tetragonal CeHRuSi (100) [P4/nmm, tetragonal], 8.3 Å thin film
functional: PBEsol+SOC
vacuum work function: 3.7 eV

trigonal ordered WVS3.5Se0.5 [P3m1, trigonal]
functional: r²SCAN
DOS within ~0.4 eV of E_F: 0.145 states/eV per atom
spin polarization near the Fermi level: -48.10 %
maximum local spin moment: 0.941 μB